DFT results

Within hybrid DFT (HSE06), BiCd4O(BO3)3 (Cm, #8) is found to have a calculated band gap of 3.51 eV.
Cs4MgGe3Cl12 (R3m, #160) was studied in r2SCAN+rVV10, where its volume equals 28.9 Å³/atom.
MgZnSi2O6 (R-3, #148) was studied in HSE06, on the structure from r2SCAN+rVV10, of the electrons alone, at long wavelengths, where its refractive index in HSE06 equals 1.519 and its birefringence in HSE06 equals 0.003.
Within hybrid DFT (HSE06), CeHg3Se2F6 (P-3m1, #164) is found to have a calculated band gap of 3.38 eV.
Within PBEsol, quasi-harmonic to first order, Y4PdGa12 (Im-3m, #229) is found to have a mean linear thermal expansion from 300 to 1000 K by PBEsol of 15.7 10⁻⁶/K, a mean linear thermal expansion at 300 K by PBEsol of 15.2 10⁻⁶/K, a mean Grüneisen parameter at 300 K by PBEsol of 1.77 and a thermal pressure coefficient at 300 K by PBEsol of 3.89 MPa/K.
AgIrO3 (Cmcm, #63) was studied in DFT (r2SCAN) (remark: the magnetic order is undecided), where its largest atomic moment equals 0.35 μB, its magnetisation equals 0.00 T, its size of the spin polarisation at Fermi level equals 0.0 % and its lead of parallel spins over the best other order equals -2 meV per magnetic atom.
Within DFT (r2SCAN), YAgS2 (Pnma, #62) is found to have a calculated band gap of 2.57 eV.
vacancy-ordered double perovskite Rb2PtBr6 (Fm-3m, #225) was studied in hybrid DFT (HSE06), where its calculated band gap equals 2.08 eV.
KSrAs (P4/nmm, #129) was studied in r2SCAN+rVV10 with independent particles and r2SCAN+rVV10's gap, where its electronic permittivity by independent particles equals 5.96 and its spread of the onset of absorption between polarisations equals 0.20 eV.
Within DFT (r2SCAN), LaAg5 (F-43m, #216) is found to have a net moment of 0.00 μB/atom.
Within r2SCAN+rVV10, RbGeICl2 (Cm, #8) is found to have an energy of formation of -1.30 eV/atom.
LaPt3B (P4mm, #99) was studied in DFT (r2SCAN), where its highest vibration at Γ, without the longitudinal shift equals 550 cm⁻¹, its lowest optical vibration equals 79 cm⁻¹ and its frequency of La in step with its own copies equals 108 cm⁻¹.